[r2SCAN] orthorhombic TiHf2N in Cmmm: density = 10.61 g/cm³, mean distance to the nearest neighbour = 2.177 Å, lattice constant a = 4.568 Å, lattice constant b = 9.172 Å, lattice constant c = 3.129 Å, mean distance from Ti to its 2 nearest neighbours = 2.284 Å
[r2SCAN] orthorhombic Rh2MnYLa in Pmmn, SL with (m, n) = (2, 2): density = 7.599 g/cm³, mean distance to the nearest neighbour = 2.737 Å, lattice constant a = 5.955 Å, lattice constant b = 8.495 Å, lattice constant c = 8.441 Å, mean distance from Y to its 15 nearest neighbours = 3.323 Å
[PBEsol] tetragonal CeSeBr in P4/nmm: density = 6.547 g/cm³, mean distance to the nearest neighbour = 2.954 Å, lattice constant a = 4.401 Å, lattice constant c = 7.831 Å, mean distance from Br to its 8 nearest neighbours = 3.090 Å
[PBEsol] cubic Cu3Hf in Pm-3m: density = 10.82 g/cm³, mean distance to the nearest neighbour = 2.716 Å, lattice constant a = 3.841 Å, mean distance from Hf to its 12 nearest neighbours = 2.716 Å
[PBEsol] tetragonal Fe2CoMn in P4/mmm, SL with (m, n) = (3, 3): density = 8.651 g/cm³, mean distance to the nearest neighbour = 2.409 Å, lattice constant a = 2.785 Å, lattice constant c = 16.75 Å, mean distance from Co to its 8 nearest neighbours = 2.420 Å, mean distance from Mn to its 8 nearest neighbours = 2.408 Å
[PBEsol] Ru6Co4CuNi in P3m1, 1 + 1 superlattice: density = 10.95 g/cm³, mean distance to the nearest neighbour = 2.502 Å, lattice constant a = 2.628 Å, lattice constant c = 24.46 Å, mean distance from Ni to its 12 nearest neighbours = 2.566 Å, mean distance from Cu to its 12 nearest neighbours = 2.604 Å
[PBEsol] monoclinic PtSnZr2 in C2/m, SL with (m, n) = (2, 2): density = 9.933 g/cm³, mean distance to the nearest neighbour = 2.751 Å, lattice constant a = 10.55 Å, lattice constant b = 3.709 Å, lattice constant c = 8.489 Å, β of the conventional cell = 92.75 °
[r2SCAN] TaZn2Tl in P4/mmm: density = 12.57 g/cm³, mean distance to the nearest neighbour = 2.876 Å, lattice constant a = 4.120 Å, lattice constant c = 4.014 Å, mean distance from Ta to its 12 nearest neighbours = 2.889 Å
[PBEsol] triclinic Pd4Mn4Co2PtFe in P1, SL with (m, n) = (2, 2) (remark: not the ground state): density = 10.41 g/cm³, mean distance to the nearest neighbour = 2.520 Å, lattice constant a = 4.623 Å, lattice constant b = 5.318 Å, lattice constant c = 6.589 Å, mean distance from Mn to its 12 nearest neighbours = 2.677 Å
[PBEsol] monoclinic GdCsSeS in P2/c, SL with (m, n) = (2, 2): density = 5.507 g/cm³, mean distance to the nearest neighbour = 2.963 Å, lattice constant a = 8.436 Å, lattice constant b = 8.328 Å, lattice constant c = 7.196 Å, β of the conventional cell = 106.8 °
[HSE06] rhombohedral ordered KTa0.5Nb0.5O3 in R3m, SL with (m, n) = (1, 1): density = 5.807 g/cm³, mean distance to the nearest neighbour = 2.076 Å, lattice constant a = 5.653 Å, lattice constant c = 13.89 Å, mean distance from Nb to its 6 nearest neighbours = 2.003 Å, mean distance from Ta to its 6 nearest neighbours = 2.006 Å
[r2SCAN] tetragonal BiAl6SbTe4 in P4/mmm, SL with (m, n) = (1, 1): density = 5.599 g/cm³, mean distance to the nearest neighbour = 2.888 Å, lattice constant a = 4.113 Å, lattice constant c = 17.59 Å, mean distance from Bi to its 6 nearest neighbours = 2.911 Å, mean distance from Sb to its 6 nearest neighbours = 2.880 Å
[r2SCAN] tetragonal CdSrSb2 in P4/nmm: density = 6.152 g/cm³, mean distance to the nearest neighbour = 3.131 Å, lattice constant a = 4.493 Å, lattice constant c = 11.86 Å, mean distance from Sr to its 12 nearest neighbours = 3.642 Å
[r2SCAN] Ba2RuNbO6 in Fm-3m: density = 7.041 g/cm³, mean distance to the nearest neighbour = 2.178 Å, lattice constant a = 8.106 Å, mean distance from Ba to its 12 nearest neighbours = 2.866 Å
[r2SCAN] orthorhombic ordered Ba0.5Ca0.5Mg0.75Cd0.25 in Fmmm, SL with (m, n) = (1, 1): density = 3.175 g/cm³, mean distance to the nearest neighbour = 3.575 Å, lattice constant a = 7.982 Å, lattice constant b = 11.87 Å, lattice constant c = 11.93 Å, mean distance from Ba to its 8 nearest neighbours = 3.582 Å
[r2SCAN] tetragonal CuHf in P4/nmm: density = 12.05 g/cm³, mean distance to the nearest neighbour = 2.689 Å, lattice constant a = 3.257 Å, lattice constant c = 6.289 Å, mean distance from Cu to its 14 nearest neighbours = 2.917 Å
[r2SCAN] monoclinic AuCuAgI2Br2 in C2, SL with (m, n) = (1, 1): density = 6.029 g/cm³, mean distance to the nearest neighbour = 2.534 Å, lattice constant a = 8.591 Å, lattice constant b = 11.57 Å, lattice constant c = 6.006 Å, β of the conventional cell = 133.8 °
[r2SCAN] hexagonal ordered IrSn0.5Ge0.5 in P-6m2, SL with (m, n) = (3, 3): density = 13.36 g/cm³, mean distance to the nearest neighbour = 2.614 Å, lattice constant a = 3.838 Å, lattice constant c = 16.82 Å, mean distance from Sn to its 6 nearest neighbours = 2.658 Å, mean distance from Ge to its 6 nearest neighbours = 2.588 Å
[HSE06] AlGaSe3 in Pmm2, 2 + 2 superlattice: density = 4.333 g/cm³, mean distance to the nearest neighbour = 2.373 Å, lattice constant a = 3.859 Å, lattice constant b = 11.69 Å, lattice constant c = 11.33 Å, mean distance from Ga to its 4 nearest neighbours = 2.429 Å
[HSE06] monoclinic ordered K0.5Na0.5InAs in Cm, SL with (m, n) = (1, 1): density = 4.164 g/cm³, mean distance to the nearest neighbour = 2.873 Å, lattice constant a = 10.88 Å, lattice constant b = 4.288 Å, lattice constant c = 7.679 Å, β of the conventional cell = 100.6 °
[PBEsol] tetragonal SnIn in P4/mmm, SL with (m, n) = (1, 1): density = 7.496 g/cm³, mean distance to the nearest neighbour = 3.230 Å, lattice constant a = 3.651 Å, lattice constant c = 3.882 Å, mean distance from Sn to its 10 nearest neighbours = 3.314 Å, mean distance from In to its 10 nearest neighbours = 3.314 Å
[r2SCAN] trigonal Pb2H2O2ClBr in P3m1: density = 6.003 g/cm³, mean distance to the nearest neighbour = 1.818 Å, lattice constant a = 4.192 Å, lattice constant c = 10.25 Å, mean distance from Pb to its 3 nearest neighbours = 2.506 Å
[r2SCAN] orthorhombic ordered Mo0.5W0.5Fe3 in Amm2, SL with (m, n) = (1, 1) (remark: doubtful): density = 10.14 g/cm³, mean distance to the nearest neighbour = 2.506 Å, lattice constant a = 4.130 Å, lattice constant b = 5.875 Å, lattice constant c = 8.300 Å, mean distance from Mo to its 14 nearest neighbours = 2.717 Å
[r2SCAN+D3(BJ)] monoclinic ordered TiWS2.5Se1.5 in Cm: density = 6.167 g/cm³, mean distance to the nearest neighbour = 2.433 Å, lattice constant a = 24.64 Å, lattice constant b = 3.272 Å, lattice constant c = 5.761 Å, β of the conventional cell = 93.76 °